Simulation summary

Compound  Space group  System  Functional  Result
W4CoAl3  Cm  -  PET-OMat-S (machine-learned potential)  lowest optical phonon at the zone centre (negative if imaginary) 68.06 cm⁻¹
ZnCuHf2O6  R3  -  DFT (LDA)  calculated band gap 0.00 eV
rhombohedral SrIn2CdCl6  R3, No. 146  with the lattice vectors of CaIn2CdCl6  HSE12  calculated smallest direct gap 4.599 eV
tetragonal KAlSiO4  I-4, No. 82  -1% equibiaxial strain in (001)  optB88-vdW  calculated band gap 4.68 eV